Calculated properties

the aqueous conversion of [Cr(C2H7NO)(C2H8NO)(OH)(H2O)2]³⁺ (octahedral, quartet, ligand bound by 2 alcohol OH and 1 amine N, protonated at amine N and coordinated alcohol O ×2) to [Cr(C2H7NO)(C2H8NO)(OH)(H2O)3]³⁺ (octahedral, quartet, ligand bound by 1 alcohol OH and 1 amine N, protonated at alcohol O, amine N and coordinated alcohol O), balanced by liquid water; ligand, in any protonation state: ethanolamine | LC-ωPBE-D3(BJ)/SMD//B3LYP-D4 with no outer waters (remark: not checked against measurements) | standard Gibbs energy change (ΔG°, 25 °C): 14.9 kJ mol⁻¹
aqueous conversion of [La(C2H3O2)2(H2O)5]⁺ (distorted capped square antiprismatic, singlet, ligand bound by 4 carboxyl O) to [La(C2H3O2)2(H2O)6]⁺ (capped square antiprismatic, singlet, ligand bound by 3 carboxyl O), balanced by liquid water; ligand, in any protonation state: acetate | ωB97M-V/SMD//B3LYP-D4 with no outer waters (remark: not checked against measurements) | standard Gibbs energy change (ΔG°, 25 °C): 7.7 kJ mol⁻¹
the aqueous conversion of [CrF3(H2O)2]⁻ (square pyramidal, quintet) to [CrF3(H2O)]⁻ (square planar, quintet), balanced by liquid water | LC-ωPBE-D3(BJ)/SMD//B3LYP-D4 with no outer waters (remark: not checked against measurements) | standard Gibbs energy change (ΔG°, 25 °C): -8.8 kJ mol⁻¹
aqueous conversion of [Y(C6H6O7)(H2O)5]⁺ (square antiprismatic, singlet, ligand bound by 1 alcohol OH and 2 carboxyl O, protonated at carboxyl O and coordinated alcohol O) to [Y(C6H6O7)(H2O)6]⁺ (square antiprismatic, singlet, ligand bound by 2 carboxyl O, protonated at alcohol O and carboxyl O), balanced by liquid water; ligand, in any protonation state: citrate | LC-ωPBE-D3(BJ)/SMD//B3LYP-D4 with no outer waters (remark: not checked against measurements) | standard Gibbs energy change (ΔG°, 25 °C): 15.7 kJ mol⁻¹